Computed values

formula	system	theory	remark	result
vacant O site near the boundary between non-crystalline HfO<sub>2</sub> and non-crystalline SiO<sub>2</sub> (model 2)	0.3 Å deep in a-HfO<sub>2</sub>, measured from interface 1	HSE	one site in one model; a metastable level; this method missed its lab check	ε(+1/0) − E<sub>VBM</sub>, a-HfO<sub>2</sub> 2.62 eV
O interstitial near the amorphous HfO<sub>2</sub>/amorphous Al<sub>2</sub>O<sub>3</sub> interface	at a depth of 3.1 Å in amorphous HfO<sub>2</sub> from interface 1, bonded to 2 Hf + 1 O for q = +2 and to 3 Hf for q = -2	HSE	one site in one model; a metastable level; includes a wider rearrangement of the stack; the defect moves or rebonds away from this site; not converged with the cell's size; this method missed its lab check	ε(0/-1) − E<sub>VBM</sub>, a-HfO<sub>2</sub> 1.88 eV; energy from the 0/-1 transition level up to the amorphous HfO<sub>2</sub> CBM 3.68 eV; ε(0/-1) − E<sub>VBM</sub>, a-Al<sub>2</sub>O<sub>3</sub> 2.04 eV; energy from the 0/-1 transition level up to the amorphous Al<sub>2</sub>O<sub>3</sub> CBM 3.39 eV; ε(-1/-2) − E<sub>VBM</sub>, a-HfO<sub>2</sub> 1.12 eV; energy from the -1/-2 transition level up to the amorphous HfO<sub>2</sub> CBM 4.43 eV